Computed values

formula, space group, system, functional, remark, result, experimental value
BeCu₂GeSe₄, No. 121, -, vdW-DF3-opt2, -, formation energy from the elements -0.34 eV/atom, -
ScInN₂, No. 99, -, PBEsol, -, Debye temperature from elastic constants 623.1 K, -
Zr₃C₂, No. 12, constrained to the Ti₃C₂ lattice, HSE06, -, calculated bandgap energy 0.00 eV, -
Ga2TeSe, P-6m2, -1.2% uniaxial strain along [11-20], PET-OMAD-S+D3(BJ) (machine-learned potential), -, cell volume per atom 25.1 Å^3/atom, -
VNbMoP3, R3, "+1.6% biaxial strain in the (0001) plane, other dimensions held", SOGGA, -, density of states N(E) averaged over approximately E_F ± 0.2 eV 0.493 states/eV per atom; energy difference ΔE with respect to the unstrained lattice 8.670 meV atom⁻¹; mean in-plane stress σ_∥ (positive = tensile) 6.216 GPa, -
TaVPd₂, No. 99, -, PET-MAD-S 1.6 (machine-learned potential), -, bulk modulus 190 GPa, -
CoCuSn₂, No. 164, -, TM, -, density of states N(E) averaged over approximately E_F ± 0.2 eV 0.609 states/eV per atom; mean carrier speed at the Fermi energy 5.676 10⁵ m/s, -
Zr2S3Te, Pm, -, HSEsol, -, calculated bandgap energy 0.32 eV, -
CaB₂ZrS₃O₃, No. 1, -, WC, -, cell volume per atom 14.9 Å^3/atom, -
InCu₂Sn₄, No. 166, +1% biaxial strain parallel to (112̄0), optB86b-vdW, -, calculated bandgap energy 0.00 eV, -
Sr₂CN₂F₂, No. 164, -0.5% axial strain in the [11̄00] direction, SevenNet-l3i5 (machine-learned potential), -, lowest optical-branch frequency at the BZ center (negative for an imaginary mode) 72.47 1/cm, -
Ba₄RhAsBrCl, No. 10, -1% axial strain in the [010] direction, r2SCAN, -, lowest optical-branch frequency at the BZ center (negative for an imaginary mode) 27.39 1/cm, -
RbNaMg₂As₂, No. 99, -, PBEsol, -, direction-averaged hole mass m_h (harmonic mean) 0.595 m_e; isotropic shear modulus μ (Hill approximation) 14.39 GPa; Hill Young's modulus E_H 35.72 GPa; elastic stiffness c11 69.13 GPa; elastic stiffness c12 6.67 GPa, -
AgAlSiTe₃Se, No. 1, -, r2SCAN, -, static dielectric constant κ 9.9, -
Y2Zn4AlGa3, C222, -, HSE06, -, calculated bandgap energy 0.00 eV, -
Hf2TiGeO8, Cmmm, -, r2SCAN, -, formation energy from the elements -3.10 eV/atom, -
rock-salt cesium fluoride, No. 225, "[001] axis strained by +1.6%, remaining dimensions unchanged", PBEsol, -, calculated bandgap energy 5.30 eV, "unstrained CsF (rocksalt, Fm-3m): band gap 9.9 eV"
MnZn₂CoSe₄, No. 111, "[001] axis strained by +1.5%, remaining dimensions unchanged", HSE06, without LO-TO splitting, maximum zone-center phonon frequency (no LO-TO splitting) 257 1/cm, -
Rb₃ClBr₂, No. 71, -, PBEsol, -, static dielectric constant κ 5.5, -
SrPbSe2, P4/mmm, -, LAK, -, formation energy from the elements -1.52 eV/atom, -
WMoIrCo, Pmmm, -, SevenNet-l3i5 (machine-learned potential), -, bulk modulus 291 GPa, -
Nb₂Mo, No. 123, -, HSE03, -, calculated bandgap energy 0.00 eV, -
Na₂LiGaI₄, No. 139, -, WC, -, formation energy from the elements -1.16 eV/atom, -
MgLaAuP2, P3m1, -, LDA, -, electron effective mass m* 0.41 m_e, -